Calculated properties

crystal	symmetry	method	remark	result	lab value
Tl5SbS4Cl2	Amm2	r2SCAN+rVV10	-	energy offset between the first and second valence bands 0.32 eV	-
orthorhombic Mn2SiO3(OH)2·H2O	Pca2_1	r2SCAN+U+rVV10	-	electron occupation of the 2p subshell per oxygen atom 5.2; centre of gravity of the occupied O 2p states with respect to the top of the valence band -4.78 eV	-
monoclinic Rb2N2F	C2/m	DFT (r2SCAN)	-	effective mass of holes at 2° to the a-axis 0.72 m₀; hole eff. mass (b direction) 2.2 m₀; mh* (2° from c*) 37 m₀	-
orthorhombic SrTm2S4	Pnma	DFT (r2SCAN)	4f levels left out	E_above_hull 0.0 meV per atom; mass per unit volume 5.53 g/cm^3	density 5.58 g/cm³ (CaFe2O4 type, X-ray density)
tetragonal Ti2Pt2In	P4/mbm	DFT (r2SCAN)	-	volume per atom 17 A^3/atom	-
monoclinic Ca3In4Al2	C2/m	DFT (r2SCAN)	-	electron occupation of the 5s subshell per indium atom 1.2; EF-referenced center of mass of the occupied In 5s partial DOS -6.04 eV; electron occupation of the 5p subshell per indium atom 2.6; EF-referenced center of mass of the occupied In 5p partial DOS -2.46 eV; electron occupation of the 3p subshell per aluminum atom 2.5; EF-referenced center of mass of the occupied Al 3p partial DOS -2.68 eV	-
Th6As2P3S	C2/m	r2SCAN+rVV10	-	S quadrupolar coupling magnitude 0.757 MHz; position of the highest-frequency peak in the sulfur NQR spectrum 0.429 MHz	-
La2Ni3P	Fmmm	DFT (r2SCAN)	-	unscreened intraband plasma energy 2.42 eV; lowest bare plasma energy over all polarisations 2.21 eV; lowest plasmon energy ħω_pl 13.03 eV; plasmonic quality factor −ε1/ε2 at 633 nm 0.30; percentage of solar radiation absorbed by an opaque slab 41 %; luminous transmittance of a 10 nm thick film 27 %	-
Na2GeS3	P21/c	DFT (r2SCAN)	-	elastic constant C11 34.9 GPa; elastic constant C12 8.7 GPa; elastic constant C13 13.5 GPa; elastic constant C22 41.9 GPa; elastic constant C23 13.2 GPa; elastic constant C33 46.7 GPa	-
triclinic Li2AgNiCl6	P1	r2SCAN+U	-	theoretical minimum direct band gap 0.58 eV	-
Ni3RuSi2	Pmc21	DFT (r2SCAN)	-	plasma energy ħω_p 1.71 eV; RMS Fermi velocity 1.92 ×10⁵ m/s; product of resistivity and mean free path 35.2 ×10⁻¹⁶ Ω m²; ωp,min 1.66 eV; ωp,max 1.80 eV; product of resistivity and electron mean free path along the most favourable axis 32.4 ×10⁻¹⁶ Ω m²	-
tetragonal Li2BaPu2O7	I4/mmm	DFT (r2SCAN)	-	effective mass of conduction electrons within the a–b plane 7.5 m₀	-